Compound; Functional; Remark; Thermal conductivity at 300 K from Allen-Feldman theory [W m⁻¹ K⁻¹]; Thermal diffusivity D at T = 300 K [mm²/s]
melt-quenched amorphous 94HfO₂·6TiO₂; r2SCAN+rVV10; "a learned potential made the glass; this method failed its lab check; its conductivities tend to be low"; 0.842; 0.332
melt-quenched amorphous 75HfO₂-8.7Sc₂O₃-16.3TiO₂ (mol%); r2SCAN+rVV10; "a learned potential made the glass; this method failed its lab check; its conductivities tend to be low"; 0.872; 0.342
amorphous As30S70; r2SCAN+rVV10; "a learned potential made the glass; this method failed its lab check; its conductivities tend to be low"; 0.177; 0.129
melt-quenched amorphous Ge₂₈As₄₁Te₂₄Se₇; r2SCAN+rVV10; "a learned potential made the glass; this method failed its lab check; its conductivities tend to be low"; 0.166; 0.118
melt-quenched amorphous 35.1In₂O₃·37.8SnO₂·27ZnO; r2SCAN+rVV10; "a learned potential made the glass; this method failed its lab check; its conductivities tend to be low"; 0.782; 0.312
amorphous Al61B39 oxide; r2SCAN+rVV10; "a learned potential made the glass; this method failed its lab check; its conductivities tend to be low"; 1.03; 0.472
amorphous As29Sb20Te51; r2SCAN+rVV10; "a learned potential made the glass; this method failed its lab check; its conductivities tend to be low"; 0.139; 0.114
melt-quenched amorphous Ga₈Ge₁₂Sb₁₄Te₆₆; r2SCAN+rVV10; "a learned potential made the glass; this method failed its lab check; its conductivities tend to be low"; 0.144; 0.122
melt-quenched amorphous 85.2Al₂O₃·14.8ZrO₂; r2SCAN+rVV10; "a learned potential made the glass; this method failed its lab check; its conductivities tend to be low"; 1.46; 0.584
melt-quenched amorphous In₁₇Ge₂₃Se₆₀; r2SCAN+rVV10; "a learned potential made the glass; this method failed its lab check; its conductivities tend to be low"; 0.185; 0.132
melt-quenched amorphous Ge₂₃Sb₂₃Se₅₄; r2SCAN+rVV10; "a learned potential made the glass; this method failed its lab check; its conductivities tend to be low"; 0.160; 0.118
melt-quenched amorphous Sb₅₂Te₄₈; r2SCAN+rVV10; "a learned potential made the glass; this method failed its lab check; its conductivities tend to be low"; 0.169; 0.144
melt-quenched amorphous ZrO₀.₈₉₈N₀.₇₃₅; r2SCAN+rVV10; "a learned potential made the glass; this method failed its lab check; its conductivities tend to be low"; 1.04; 0.430
melt-quenched amorphous Ge₄₉S₅₁; r2SCAN+rVV10; "a learned potential made the glass; this method failed its lab check; its conductivities tend to be low"; 0.271; 0.169
melt-quenched amorphous C₈₀H₂₀ (mass density 2.310 g cm⁻³); r2SCAN+rVV10; "a learned potential made the glass; this method failed its lab check; its conductivities tend to be low"; 1.54; 0.839
melt-quenched amorphous Ge₂₄As₃₀Te₂₆Se₂₀; r2SCAN+rVV10; "a learned potential made the glass; this method failed its lab check; its conductivities tend to be low"; 0.146; 0.111
melt-quenched amorphous Si₁₆C₅₁N₁₃H₂₀ (mass density 2.572 g cm⁻³); r2SCAN+rVV10; "a learned potential made the glass; the alloy has partly unmixed; this method failed its lab check; its conductivities tend to be low"; 1.28; 0.640
melt-quenched amorphous Ga₁₃Se₈₇; r2SCAN+rVV10; "a learned potential made the glass; this method failed its lab check; its conductivities tend to be low"; 0.146; 0.109
melt-quenched amorphous Ge₁₂Si₁₅Se₇₃; r2SCAN+rVV10; "a learned potential made the glass; this method failed its lab check; its conductivities tend to be low"; 0.139; 0.112
melt-quenched amorphous 79TiO₂·21PbO; r2SCAN+rVV10; "a learned potential made the glass; this method failed its lab check; its conductivities tend to be low"; 0.912; 0.375
melt-quenched amorphous Si₃₁As₁₉Te₁₃Se₃₇; r2SCAN+rVV10; "a learned potential made the glass; this method failed its lab check; its conductivities tend to be low"; 0.149; 0.121
amorphous In74Si26 oxide; r2SCAN+rVV10; "a learned potential made the glass; this method failed its lab check; its conductivities tend to be low"; 0.679; 0.286
amorphous Hf36Si26Nb23Y15 oxide; r2SCAN+rVV10; "a learned potential made the glass; this method failed its lab check; its conductivities tend to be low"; 0.721; 0.317
melt-quenched amorphous Hf₀.₅La₀.₃₉Si₀.₁₁O₀.₇₇₅N₀.₆₈₇; r2SCAN+rVV10; "a learned potential made the glass; this method failed its lab check; its conductivities tend to be low"; 0.681; 0.317